First-principles data

When Rh4ZnGa3 (R-3m) is calculated with DFT-r2SCAN, the calculated bandgap energy is 0.00 eV.
When Ba2MgIn7 (P-4m2) is calculated with DFT-r2SCAN, the reflectivity (450 nm) is 62 %, the reflectivity (550 nm) is 58 %, the reflectivity (633 nm) is 59 % and the reflectivity (650 nm) is 60 %.
When La4BBrCl4 (C2/m) is calculated with r2SCAN+rVV10, the ρ × λ (worst axis) is 230 ×10⁻¹⁶ Ω m².
When Sr4Pt2Bi5 (P2/m) is calculated with r2SCAN+rVV10, the average Bader volume of Sr is 20.3 Å^3, the average Bader volume of Pt is 30.6 Å^3 and the average Bader volume of Bi is 39.7 Å^3.
When Sr2Ni2Sn2N (C2/m) is calculated with DFT-r2SCAN, the reflectivity (450 nm) is 45 %, the reflectivity (550 nm) is 49 %, the reflectivity (633 nm) is 50 % and the reflectivity (650 nm) is 51 %.
We ran r2SCAN shifted to the HSE06 gap on NaLiGeF6 (P312) and found that its long-wavelength refractive index is 1.38, its electronic contribution to the dielectric constant is 1.90, its n(589 nm) is 1.38, its long-wavelength refractive-index anisotropy is 0.009, its birefringence Δn at 589 nm is 0.009 and its Vd is 110.
When tetragonal BiOCl (P4/nmm) is calculated with r2SCAN+SOC, the energy separation of the spin-split valence bands is 0.00 meV, the spin-splitting coefficient αVB is 0.00 eV Å, the SOC-induced conduction-band spin splitting is 0.00 meV and the spin-splitting coefficient α for conduction electrons is 0.00 eV Å.
We ran r2SCAN+rVV10 on C24H19NO5S (P1) and found that its average Bader volume of C is 10.2 Å^3, its average Bader volume of H is 6.2 Å^3, its average Bader volume of O is 15.8 Å^3, its average Bader volume of N is 8.4 Å^3 and its average Bader volume of S is 24.5 Å^3.
When BaHg2(BO3)2 (P-1) is calculated with DFT-HSE06, the calculated smallest valence-to-conduction band separation at the same k-point is 3.53 eV, the calculated band gap in the presence of spin-orbit coupling is 2.77 eV and the calculated minimum direct band gap with spin-orbit coupling is 3.54 eV.
When CaNpP2 (R-3m) is calculated with DFT-r2SCAN, the reflectance dip wavelength is 580 nm and the reflectance at the dip is 34 %.
We ran DFT-r2SCAN on VCu5Zn4 (P4/mmm) and found that its V 3d PDOS per atom integrated over occupied states is 4.0, its centroid of the occupied V 3d PDOS (EF = 0) is -1.54 eV, its Cu 3d PDOS per atom integrated over occupied states is 9.8, its centroid of the occupied Cu 3d PDOS (EF = 0) is -3.40 eV, its Zn 3d PDOS per atom integrated over occupied states is 10 and its centroid of the occupied Zn 3d PDOS (EF = 0) is -7.76 eV.
When Sn5Te7 (P-3m1) is calculated with r2SCAN+rVV10, the mean atoms-in-molecules (AIM) charge on Sn is 0.71 e and the mean atoms-in-molecules (AIM) charge on Te is -0.51 e.
We ran r2SCAN+rVV10 on Sr2ZnAs2 (P-6m2) and found that its solar energy absorption of an opaque layer is 67 %, its visible light transmittance of a 10 nm film is 48 %, its energy width ΔE of the hyperbolic window is 0.00 eV and its mean interband ε″ (800–2500 nm) is 5.7.
We ran DFT-r2SCAN on Cr3PdP4 (Pm) and found that its DOS at the Fermi level is 0.57 per eV per atom.
When InAl2C (P63/mmc) is calculated with DFT-r2SCAN, the shortest Al–C distance is 2.08 Å and the shortest In–Al distance is 3.05 Å.
We ran DFT-r2SCAN on Sc2Ti4Ge3N3 (C2/c) and found that its shortest Ti–N distance is 2.09 Å, its shortest Sc–N distance is 2.21 Å and its shortest Ti–Ge distance is 2.72 Å.
When Sr3La2CoFe4O15 (R-3m) is calculated with r2SCAN+U, the bulk elastic modulus is 174 GPa.
When SrCa3Ni (P-1) is calculated with r2SCAN+rVV10, the Sr 4d partial density of states at the Fermi level per eV per Sr atom is 0.73, the Ca 3d partial density of states at the Fermi level per eV per Ca atom is 0.52 and the Ni 3d partial density of states at the Fermi level per eV per Ni atom is 0.37.
We ran DFT-HSE06 on Ba2Zn2SnAs4 (C2/m) and found that its calculated band gap in the presence of spin-orbit coupling is 0.00 eV.
We ran DFT-r2SCAN on Yb2PdGe6 (Amm2) and found that its Ge 4s PDOS per atom integrated over occupied states is 1.3, its centroid of the occupied Ge 4s PDOS (EF = 0) is -8.47 eV, its Ge 4p PDOS per atom integrated over occupied states is 2.6 and its centroid of the occupied Ge 4p PDOS (EF = 0) is -3.18 eV.
When YFeAl (Imma) is calculated with DFT-r2SCAN, the formation energy per atom is -0.27 eV atom⁻¹.
When TlSrPS4 (Pnma) is calculated with r2SCAN+rVV10, the mean atoms-in-molecules (AIM) charge on Tl is 0.67 e, the mean atoms-in-molecules (AIM) charge on Sr is 1.57 e, the mean atoms-in-molecules (AIM) charge on P is 1.57 e and the mean atoms-in-molecules (AIM) charge on S is -0.95 e.
When Sr3Au8Sn3 (Pnnm) is calculated with DFT-r2SCAN, the CIELAB lightness is 82, the CIELAB red-green coordinate a* is 0.00, the yellowness (b*) is 5 and the C* is 5.
When Zn2PaPuO8 (Cmmm) is calculated with DFT-r2SCAN, the formation energy per atom is -2.48 eV atom⁻¹.